First-principles data

Cd3Al3SbAs2Se3 (#8) by LDA → ΔH_f -0.46 eV/atom
Ba2TaVN6 (Amm2) by r²SCAN → ΔH_f -0.95 eV/atom
ordered W0.5Mo0.5Pt (#123) by HSE → ΔH_f -0.24 eV/atom
AuSn2Bi3 (#9) by PET-MAD-S 1.6 (machine-learned potential) → ΔH_f 0.12 eV/atom
PbHgBr2I2 (#12) by MACE-MPA-0+D3(BJ) (machine-learned potential) → ΔH_f -0.86 eV/atom
B2PN (#122) by r²SCAN → ΔH_f -0.49 eV/atom
TiTaCSe2 (#156) by rVV10 → ΔH_f -0.83 eV/atom
Ag6InSn (#187) by LDA → ΔH_f -0.05 eV/atom
ordered Ga0.625In0.375P (#156) by r2SCAN+rVV10 → ΔH_f -0.41 eV/atom
Y3AlAs4 (#160) by SevenNet-0 (machine-learned potential) → ΔH_f -0.82 eV/atom
ordered ScCuSTe0.5Se0.5 (#8) by HSE → ΔH_f -1.32 eV/atom
Zn2HgSe3 (#24) by r2SCAN+SOC → ΔH_f -0.50 eV/atom
Ca2HfSe4 (I4/mmm) by WC (remark: doubtful: it includes the strain energy of another functional's geometry) → ΔH_f -1.46 eV/atom
TaWMo2As4 (Pmm2) by GGA-PBEsol → ΔH_f -0.27 eV/atom
Lu2ZnSb (#38) by r²SCAN → ΔH_f -0.72 eV/atom
ReVS3Se (P3m1) by HSE06+D3(BJ) → ΔH_f -0.72 eV/atom